{"compound": "Mo2 N5 Ta1 W2", "space_group": "P3m1, no. 156", "method": "HSEsol+SOC", "theoretical band gap [eV]": 0.00}
{"compound": "Co2 Cu2 Ti1", "space_group": "I4/mmm, no. 139", "method": "PBEsol+DMFT", "theoretical band gap [eV]": 0.00}
{"compound": "Ge1 Pb5 Sn2", "space_group": "Cmm2, no. 35", "method": "HSE06 hybrid DFT", "theoretical band gap [eV]": 0.00}
{"compound": "Cd1 Pb3 S3 Se1", "space_group": "R3m, no. 160", "method": "sX-LDA", "theoretical band gap [eV]": 1.00}